Simulation summary

harmonic transition-state theory on r²SCAN+rVV10//rev-vdW-DF2 gives the reaction Ti(cyclo[CCHCHCHCH])(N(CH3)2)3* → Ti(N(CH3)2)3* + cyclo[CCHCHCHCH]* on Si-terminated C49-TiSi2(021) (axes a < c < b) (remark: the same calculation in rev-vdW-DF2 missed its lab check on barriers) a log₁₀ of the forward rate constant k$_{f}$ (s⁻¹) at 200 °C of 4.9, a log₁₀ of the forward rate constant k$_{f}$ (s⁻¹) at 300 °C of 6.4, a log₁₀ of the forward rate constant k$_{f}$ (s⁻¹) at 400 °C of 7.5 and a log10 of the backward rate constant in site⁻¹ s⁻¹ at 300 °C and unit coverages of 1.3. harmonic transition-state theory on RPBE//rev-vdW-DF2 predicts that the reaction Rh(MeCp)(chd)* + O* → Rh(chd)* + cyclo[C(CH3)(O)CHCHCHCH]* on Rh(211) (chd: 1,3-cyclohexadiene) (remark: the barrier may be too low, as DFT didn't follow the whole path; only an estimate, as no saddle converged) has a log₁₀(k$_{1}$/s⁻¹), forward step, per site with θ = 1 for each adsorbed reactant, T = 200 °C of 0.7, a log₁₀(k$_{1}$/s⁻¹), forward step, per site with θ = 1 for each adsorbed reactant, T = 300 °C of 2.9, a log₁₀(k$_{1}$/s⁻¹), forward step, per site with θ = 1 for each adsorbed reactant, T = 400 °C of 4.4 and a log10 of the backward rate constant in site⁻¹ s⁻¹ at 300 °C and unit coverages of -6.7. harmonic transition-state theory on optB88-vdW//rev-vdW-DF2 predicts that the reaction Co(tmeda)Cl2* + SiH3* → Co(tmeda)Cl* + SiH3Cl* on Co/Si-terminated CoSi(100) (tmeda: tetramethylethylenediamine) (remark: the same calculation in rev-vdW-DF2 missed its lab check on barriers; the barrier may be far too high, as the path may not begin at the reactant's lowest pose) has a log₁₀(k$_{1}$/s⁻¹), forward step, per site with θ = 1 for each adsorbed reactant, T = 200 °C of 7.7, a log₁₀(k$_{1}$/s⁻¹), forward step, per site with θ = 1 for each adsorbed reactant, T = 300 °C of 8.7, a log₁₀(k$_{1}$/s⁻¹), forward step, per site with θ = 1 for each adsorbed reactant, T = 400 °C of 9.4 and a log10 of the backward rate constant in site⁻¹ s⁻¹ at 300 °C and unit coverages of 10.4. harmonic transition-state theory on r²SCAN+rVV10//rev-vdW-DF2 gives CH$_{3}$NC(CH$_{3}$)O(a) → CH$_{3}$C(O)NCH$_{2}$(a) + H(a) on the Ni(111) facet (remark: the same calculation in rev-vdW-DF2 missed its lab check on barriers) a log₁₀ of the forward rate constant k$_{f}$ (s⁻¹) at 200 °C of 6.8, a log₁₀ of the forward rate constant k$_{f}$ (s⁻¹) at 300 °C of 7.8, a log₁₀ of the forward rate constant k$_{f}$ (s⁻¹) at 400 °C of 8.4 and a log10 of the backward rate constant in site⁻¹ s⁻¹ at 300 °C and unit coverages of 7.0. harmonic transition-state theory on optB88-vdW//rev-vdW-DF2 gives scission of surface-bound CCHCCCH(C)O into surface-bound CCHCC and CCHO on Ru(10$\bar{1}$5) (remark: the same calculation in rev-vdW-DF2 missed its lab check on barriers) a log₁₀ of the forward rate constant k$_{f}$ (s⁻¹) at 200 °C of 8.4, a log₁₀ of the forward rate constant k$_{f}$ (s⁻¹) at 300 °C of 9.3, a log₁₀ of the forward rate constant k$_{f}$ (s⁻¹) at 400 °C of 10.0 and a log10 of the backward rate constant in site⁻¹ s⁻¹ at 300 °C and unit coverages of -1.7. harmonic transition-state theory on RPBE//rev-vdW-DF2 predicts that the reaction NiCp2* → Ni(Cp)* + (Cp)* on Ni/Si-terminated NiSi(111) precovered with 1.9 (Cp) per nm² (A = 1.54 nm²) (remark: DFT didn't follow the whole path; may be too fast, as any rise to the separated fragments isn't counted) has a log₁₀ of the forward rate constant k$_{f}$ (s⁻¹) at 200 °C of -6.5, a log₁₀ of the forward rate constant k$_{f}$ (s⁻¹) at 300 °C of -3.1 and a log₁₀ of the forward rate constant k$_{f}$ (s⁻¹) at 400 °C of -0.7. harmonic transition-state theory on rev-vdW-DF2 predicts that scission of surface-bound CHCC into surface-bound CH and C2 on Mo(110) (remark: this method missed its lab check on barriers) has a log₁₀ of the forward rate constant k$_{f}$ (s⁻¹) at 200 °C of 8.3, a log₁₀ of the forward rate constant k$_{f}$ (s⁻¹) at 300 °C of 9.1, a log₁₀ of the forward rate constant k$_{f}$ (s⁻¹) at 400 °C of 9.7 and a log10 of the backward rate constant in site⁻¹ s⁻¹ at 300 °C and unit coverages of 1.3. harmonic transition-state theory on r²SCAN+rVV10//rev-vdW-DF2 predicts that the fragmentation of adsorbed Al(CH$_{3}$)BrCl into AlBrCl and CH$_{3}$ adspecies on Al-terminated Al$_{3}$Ti(110) (remark: the same calculation in rev-vdW-DF2 missed its lab check on barriers) has a log₁₀ of the forward rate constant k$_{f}$ (s⁻¹) at 200 °C of 8.7, a log₁₀ of the forward rate constant k$_{f}$ (s⁻¹) at 300 °C of 9.3, a log₁₀ of the forward rate constant k$_{f}$ (s⁻¹) at 400 °C of 9.7, a log10 of the backward rate constant in site⁻¹ s⁻¹ at 300 °C and unit coverages of 12.2 and a log10 of the reactive sticking probability at 300 °C of 0.0.